Simulation summary

crystal & system & theory & remark & result \\
\hline
the reaction CH3CCHC(CH2)O* → CH2CCHC(CH2)O* + H* on Mo(110) & - & r²SCAN+rVV10//rev-vdW-DF2 & the same calculation in rev-vdW-DF2 missed its lab check & intrinsic activation energy of the surface step, from the adsorbed reactant 0.54 eV \\
reaction CH3C(CH2)C(CH3)CH2O* → dmbd* + O* on Ru(10-15) & dmbd: 2,3-dimethylbutadiene & rev-vdW-DF2 & this method missed its lab check & intrinsic activation energy of the surface step, from the adsorbed reactant 0.74 eV \\
AlHF$_{2}$(ads) → AlF$_{2}$(ads) + H(ads) on Al-terminated Al$_{3}$Ti(110) & - & optB88-vdW//rev-vdW-DF2 & the same calculation in rev-vdW-DF2 missed its lab check & intrinsic activation energy of the surface step, from the adsorbed reactant 0.44 eV; transition-state energy relative to the gas-phase reactant -1.43 eV \\
reaction Rh(MeCp)(chd)* → Rh(cyclo[CH2CHCHCHCHCH])(MeCp)* + H* on Rh(111) & chd: 1,3-cyclohexadiene & rev-vdW-DF2 & this method missed its lab check & intrinsic activation energy of the surface step, from the adsorbed reactant 0.72 eV; transition-state energy relative to the gas-phase reactant -0.63 eV \\
the reaction Al(CH3)3Br* → Al(CH3)3* + Br* on Al-terminated γ-TiAl(110) & - & optB88-vdW//rev-vdW-DF2 & the same calculation in rev-vdW-DF2 missed its lab check; only an estimate, as no saddle converged & intrinsic activation energy of the surface step, from the adsorbed reactant 0.37 eV \\
SiCl$_{4}$* → SiCl$_{3}$* + Cl* on Ru/Si-terminated RuSi(110) with the CsCl structure & - & RPBE//rev-vdW-DF2 & DFT didn't follow the whole path; the reactant is unbound in this method, so this means little & intrinsic activation energy of the surface step, from the adsorbed reactant 1.11 eV \\
reaction Si3H8* → SiH3SiH2* + SiH3* on Si-terminated tetragonal MoSi2(112) precovered with 16.9 Si per nm² & 1.24 nm² cell & rev-vdW-DF2 & this method missed its lab check on clean surfaces' barriers; the surface itself rearranges; the layer rearranges into a lower form than its reference; the layer has a lower arrangement that the search missed; counts from the reactant's rearranged layer & intrinsic activation energy of the surface step, from the adsorbed reactant 0.75 eV; activation energy of the reverse reaction from the separately adsorbed products 2.14 eV \\
bond scission of adsorbed CH$_{2}$OH that gives HCHO* and H* on iridium (211) & - & rev-vdW-DF2 & this method missed its lab check & intrinsic activation energy of the surface step, from the adsorbed reactant 0.59 eV \\